Calculated properties

Na$_{2}$Ag$_{2}$ThTe$_{4}$ in C2/m, No. 12 was studied in r2SCAN+rVV10, where its principal component of the electric field gradient at the thorium site equals 13.5 ×10²¹ V/m², its Th-site field-gradient asymmetry parameter equals 0.59, its absolute value of the nuclear quadrupole coupling constant of thorium equals 1019 MHz and its maximum thorium nuclear quadrupole resonance (NQR) frequency equals 288 MHz.
LiAc$_{2}$RhO$_{6}$ in C2/m, No. 12 was studied in r2SCAN, where its principal component of the electric field gradient at the lithium site equals -0.02 ×10²¹ V/m², its principal component of the electric field gradient at the rhodium site equals 3.12 ×10²¹ V/m², its Rh-site field-gradient asymmetry parameter equals 0.95, its principal component of the electric field gradient at the actinium site equals 9.47 ×10²¹ V/m² and its Ac-site field-gradient asymmetry parameter equals 0.67.
Within r2SCAN+rVV10, Ba$_{6}$S$_{5}$F in C2/m, No. 12 is found to have a principal component of the electric field gradient at the fluorine site of 0.08 ×10²¹ V/m² and a F-site field-gradient asymmetry parameter of 0.01.
Within r2SCAN, Mn$_{2}$CoInN in P4/mmm, No. 123 is found to have a principal component of the electric field gradient at the nitrogen site of 1.42 ×10²¹ V/m², a N-site field-gradient asymmetry parameter of 0.30, an absolute value of the nuclear quadrupole coupling constant of nitrogen of 0.703 MHz and a maximum nitrogen nuclear quadrupole resonance (NQR) frequency of 0.579 MHz.